crystal  case  functional  remark  result
Ru(0001) (clean surface)  Br atom (in BrSi; bonded to Si) of reacted SiBr4 (split into BrSi (on Ru) and 3 × Br (on Ru)), coverage = 0.99/nm2  r²SCAN ΔSCF on r²SCAN+rVV10 geometries  its lab check passed, but had no case like this; other products may be lower  EB(Br 3d5/2) (EF = 0, calibrated to one experimental line) 69.10 eV
(1̄11)-oriented monoclinic HfO₂ after surface hydroxylation (2.3 × 10¹⁴ terminal and 2.3 × 10¹⁴ bridging OH groups/cm²)  Br atom (bonded to Hf of the surface; accepting an H bond from O) of reacted HfBr4 (split into Br3Hf (on Hf and O) and Br (on Hf)), coverage = 0.76/nm2  HSE06 ΔSCF on r²SCAN+rVV10 geometries  its lab check passed, but had no case like this; other products may be lower  BE(Br 3d5/2) relative to E_vac of the surface prior to adsorption (single-line experimental calibration) 73.03 eV
hydroxylated α-Al₂O₃(0001) surface with 15.3 bridging OH groups per nm²  Br atom (bonded to B; accepting 2 H bonds from O; one of 3 alike) of intact adsorbed BBr3, coverage = 0.73/nm2  HSE06 ΔSCF on r²SCAN+rVV10 geometries  its lab check passed, but had no case like this; a bond of the surface opens  BE(Br 3d5/2) relative to E_vac of the surface prior to adsorption (single-line experimental calibration) 73.51 eV